Simulation summary

According to LAK ΔSCF on r2SCAN geometries, a Si atom (bonded to 3 O at 1.66 to 1.67 Å and 1 Mo at 2.62 Å; 2.1 Å into the amorphous SiO2 from the electrode's outer plane) in a stack of Mo(110)/a-SiO$_2$/Mo(110) (+1.8 O/nm²) (remark: atoms' shifts narrowly missed their lab check; one small model of the interface; the stack has a lower, rebuilt form; the shift's zero is unsure by a few tenths of an eV; the frozen core made Si's shifts 12% too large in test molecules) has an E$_B$ − ⟨E$_B$⟩ for Si 2p (average taken in amorphous SiO$_2$, 3–5.5 Å from the metal) of -2.22 eV.